Computed values

Compound	Symmetry	System	Method	Net magnetic moment [μB/atom]
Co-Cd compound CoCd	P6/mmm	120° spin configuration	BLYP	0.00